Calculated properties

When In in solid solution in TiSi₂ in Cmcm (rich limits from the elemental reference phases or the onset of spontaneous vacancy formation, neglecting secondary compound phases) is calculated with PBEsol on r2SCAN geometries (remark: the same calculation in r2SCAN missed its lab check), the equilibrium activation energy Q for diffusion via Si vacancies in the Ti-rich limit, measured from its lowest-energy site is 0.65 eV and the equilibrium activation energy for diffusion by the Si vacancy mechanism, relative to its most stable site (Si-rich limit) is 1.66 eV. When Ni in solid solution in RuSi in Pm-3m (rich limits from the elemental reference phases or the onset of spontaneous vacancy formation, neglecting secondary compound phases) is calculated with DFT (r2SCAN) (remark: this method missed its lab check; may not be converged with the cell's size; this route is in doubt), the equilibrium activation energy Q for diffusion via Si vacancies in the Ru-rich limit, measured from its lowest-energy site is 3.10 eV and the equilibrium activation energy for diffusion by the Si vacancy mechanism, relative to its most stable site (Si-rich limit) is 3.83 eV. We ran optB86b-vdW on r2SCAN geometries on Ca in solid solution in ZrSi₂ in Cmcm (rich limits from the elemental reference phases or the onset of spontaneous vacancy formation, neglecting secondary compound phases) (remark: the same calculation in r2SCAN missed its lab check) and found that its equilibrium activation energy Q for diffusion via Si vacancies in the Zr-rich limit, measured from its lowest-energy site is 0.68 eV and its equilibrium activation energy for diffusion by the Si vacancy mechanism, relative to its most stable site (Si-rich limit) is 4.14 eV.